Crystal  Symmetry  Theory  Remark  Energy relative to the P6222 phase [meV/atom]
tungsten disilicide (WSi2)  No. 191  r²SCAN  doubtful: it includes the strain energy of another functional's geometry  656.7
α-quartz silica  -  r²SCAN  -  -8.23
C40 TaSi2  P6422  PBEsol  -  0.00